Simulation summary

At the HSE06-D3(BJ)//r2SCAN+rVV10 with a ωB97M-V cluster correction level, the etch step (*O)SiF3 + H(g) → *OH + SiF3(g) (H• breaking the last Si-O back bond, from the O side; once the site has reacted with 2 HF) on SiO2(101) (α-cristobalite, 4.9 F/nm²) (1.63 nm² surface cell) (remark: not checked against measurements; a better way to the gas may need less) shows a desorption energy of the gaseous product of 0.52 eV.